PBE0 run on beta-Ga2O3 in C2/m, Zn on Ga's site next to Zn on Ga's site (remark: the host may rearrange around Zn_Ga–Zn_Ga(+1)) finished: pair binding energy for Zn(Ga)^{0} + Zn(Ga)^{+} -> (Zn(Ga)-Zn(Ga))^{+} (positive if bound) = 1.03 eV
PBE0 run on α-aluminum(III) oxide in R-3c, O(i)–O(i) finished: pair binding energy for O(i)^{+} + O(i)^{+} -> (O(i)-O(i))^{2+} (positive if bound) = 0.28 eV, pair binding energy for O(i)^{0} + O(i)^{+} -> (O(i)-O(i))^{+} (positive if bound) = 0.55 eV, pair binding energy for O(i)^{0} + O(i)^{0} -> (O(i)-O(i))^{0} (positive if bound) = 0.40 eV, pair binding energy for O(i)^{2-} + O(i)^{0} -> (O(i)-O(i))^{2-} (positive if bound) = 0.80 eV
PBE0 run on cubic diindium trioxide, Zn(In)–C(O) (remark: the host may rearrange around C_O(+4)) finished: pair binding energy for C(O)^{4+} + Zn(In)^{-} -> (C(O)-Zn(In))^{3+} (positive if bound) = 2.66 eV
HSE06 run on Si2N2O (disilicon dinitride oxide) in Cmc21, C(N)–Al(Si) finished: pair binding energy for Al(Si)^{0} + C(N)^{0} -> (Al(Si)-C(N))^{0} (positive if bound) = 0.11 eV, pair binding energy for Al(Si)^{-} + C(N)^{0} -> (Al(Si)-C(N))^{-} (positive if bound) = -0.35 eV, pair binding energy for Al(Si)^{-} + C(N)^{-} -> (Al(Si)-C(N))^{2-} (positive if bound) = -1.49 eV